Calculated properties

With ωB97X-D3(BJ), we obtain for the gas-phase addition Ta((CH3)3CN)(N(CH3)2)3 + H2O → Ta((CH3)3CNH)(N(CH3)2)3(OH) a reaction entropy at 298 K and 1 bar of -149.2 J/(mol K) and a zero-point contribution to the reaction enthalpy of 10.2 kJ/mol. With r2SCAN meta-GGA, we obtain for an O atom (bonded to 3 Ga; 2.96 Å from the defect) at an O vacancy (charge 0; the missing O was bonded to 1 In and 2 Ga; nearest metals Ga at 1.3 Å, Ga at 1.6 Å, In at 2.2 Å, In at 3.4 Å and Ga at 3.4 Å) in a-In–Ga–Zn–O with cation ratio In:Ga:Zn = 1:4:1 (remark: such values missed their lab check; a learned potential made the glass) a quadrupole coupling C_Q of ¹⁷O of 5.97 MHz and a field-gradient asymmetry η of 0.28. Calculations on solid-state Ga(CH₅N)H₃ whose CH₅N unit is written CN in SMILES (C2/c molecular crystal with 4 formula units in the primitive unit cell) with PBE0-D4//rev-vdW-DF2 (remark: the same calculation in rev-vdW-DF2 missed its lab check on differences between like compounds; melting and decomposition are ignored; this method overstates metal-organics' vapor pressures, on average over tenfold) yield a log10 of the vapor pressure in Pa (0 °C) of -1.0, a log10 of the vapor pressure in Pa (25 °C) of 0.4, a log10 of the vapor pressure in Pa (50 °C) of 1.4, a log10 of the vapor pressure in Pa (100 °C) of 3.2 and a sublimation temperature at a vapor pressure of 1 Torr of 341 K. With optB88-vdW//rev-vdW-DF2, we obtain for an adlayer of CN on Si-terminated IrSi(011) (axes b < a < c) (in-plane cell area 1.57 nm²) (remark: not checked against measurements; the surface itself rearranges) a mean formation energy per adsorbate (7.6 per nm², against CH4(g), NH3(g) and H2(g)) of 2.37 eV, a mean formation energy per adsorbate (8.3 per nm², against CH4(g), NH3(g) and H2(g)) of 2.45 eV and a mean formation energy per adsorbate (11.4 per nm², against CH4(g), NH3(g) and H2(g)) of 2.85 eV. Calculations on the reaction BuSH → SBu* + H* (by S-H scission, opening one of the surface's Si-Si bonds; BuSH = butanethiol) on NH₂/H-terminated Si(100)-(2×1) (one of each per dimer, all NH₂ on the same side of the dimer row) (A = 1.18 nm² per cell) with rev-vdW-DF2//r²SCAN+rVV10 (remark: not checked against measurements) yield a reaction energy (from the separated reactants to the adsorbed products) of -0.78 eV. Calculations on conversion of the ring substituent CH(CH₃)₂ to C(CH₃)₂ in adsorbed cyclo[C(CH(CH₃)₂)CH(O)CHC(CH₂)CHCH] by O*, with formation of OH*, on Ru(0001) with optB88-vdW//rev-vdW-DF2 (remark: not checked against measurements) yield a reaction energy (each species adsorbed separately) of 0.76 eV. Calculations on a Si atom (in C2H7OSi; bonded to O and 2 C, and to O of the surface) of the adsorbed product of the step O-SiMe2(NMe2)* + H2O → O-SiMe2(OH)* + HNMe2 (earlier: SiMe2(NMe2)2 binds at O-H and loses NMe2 as HNMe2) on non-crystalline SiO₂ carrying 4.1 OH per nm² of surface (coverage 0.69 × 10¹⁴ cm⁻²) with PBEsol ΔSCF on r²SCAN+rVV10 geometries (remark: not checked against measurements; one small patch, and a learned potential made the glass; the surface is metastable, as it has a lower form; the product may have lower forms) yield a core-level Si 2p3/2 binding-energy shift (relative to Si bonded to 2 N and 2 C in gaseous SiMe2(NMe2)2) of 1.40 eV. With r2SCAN meta-GGA, we obtain for an O atom (bonded to 2 In and 1 Zn; 2.69 Å from the defect) at interstitial H (charge -1; as H on metal; nearest metals In at 1.8 Å, In at 2.1 Å, Zn at 2.2 Å, Zn at 2.8 Å and Ga at 3.0 Å) in a-In–Ga–Zn–O with cation ratio In:Ga:Zn = 4:1:1 (remark: not checked against measurements; a learned potential made the glass; the structure isn't a minimum in HSE06; usually not the lowest form at this charge; without the cell's charged background, about 0.2 eV higher per unit of positive charge; with the core hole its sign may differ) an initial-state O 1s binding-energy shift (relative to its element's mean in the defect-free film) of -0.66 eV and an initial-state O 1s binding-energy shift (relative to the same atom without the defect) of -0.06 eV. Calculations on the reaction AsH3(g) → AsH2* + H* (dissociative adsorption) at the two atoms of one dimer (bare Si and bare Si) on clean Si₀.₂₅Ge₀.₇₅(001) surface with (2×1) periodicity (A = 2.51 nm² per surface cell) with rev-vdW-DF2//r²SCAN+rVV10 (remark: not checked against measurements; one random arrangement of the alloy) yield an adsorption energy before reaction (negative if bound) of -0.81 eV and a reaction energy (from the separated reactants to the product) of -2.16 eV. Calculations on the gas-phase dissociative ionization e⁻ + Mo(NtBu)2(OH) → Mo(NtBu)2 + OH⁺ + 2 e⁻ with r²SCAN-D4//ωB97X-D3(BJ) (remark: not checked against measurements; a ground state's spin is unsure) yield a thermochemical threshold energy at 0 K of 17.77 eV. Calculations on acetic acid adsorbed on hydroxylated bixbyite Y2O3(111), with 3.1 bridging OH per nm² (associative (non-dissociative) adsorption at 0.52 nm⁻²) with r²SCAN+rVV10 (remark: at best metastable, as a reacted form is lower in r2SCAN+rVV10) yield a net Bader charge on the adsorbate of -0.28 e and a vacuum level shift on adsorption of 0.24 eV. With GGA-PBEsol, we obtain for a 6-atom Cu cluster on TiN(111), with a full layer of O in the places of the next N, and H on one O in three (lowest-energy structure found, unreacted with the surface) (remark: the same calculation in r2SCAN+rVV10 missed its lab check; rests on an intact structure that is metastable against reacting with the surface; an idealized termination) an energy per atom relative to the bulk metal of 1.46 eV, a binding energy per atom against free atoms (positive if bound) of 2.62 eV, an energy to split into adsorbed clusters of 4 and 2 atoms of 2.56 eV and an energy to split into adsorbed clusters of 3 and 3 atoms of 2.04 eV. Calculations on the gas-phase reaction La(SiMe3)Cl2 → LaCl2 + SiMe3 with CCSD(T)//PBE0-D3(BJ) (remark: not checked against measurements) yield a bond dissociation enthalpy at 298 K of 230.2 kJ/mol. Calculations on surface decomposition of BBB* to B2* + B* on the Si termination of CoSi₂(111) with optB88-vdW//rev-vdW-DF2 (remark: not checked against measurements; a pose that displaces a surface atom is lower) yield a reaction energy (each species adsorbed separately) of -0.12 eV. Calculations on the gas-phase dissociation SnH2(thf)⁺ (in loosely held pieces) → SnH(thf)⁺ + H (thf: tetrahydrofuran) with ωB97M-V//ωB97X-D3(BJ) (remark: not checked against measurements) yield a dissociation energy at 0 K of 1.80 eV. Calculations on the N-H pair (N_O–Hᵢ) in monoclinic Ga₂O₃ (charge +1, spin 1/2, on the O site with 3 Ga at a mean 1.87 Å, about C1 symmetry, nucleus: N with 3 Ga at 1.87 to 1.96 Å, part of the defect and with the most spin) with r²SCAN on HSE06 geometries (remark: this charge is never the stable one) yield a quadrupole coupling eQVzz/h of ¹⁴N of 3.96 MHz and a net spin on the atom (in its Voronoi cell) of 0.868 electrons.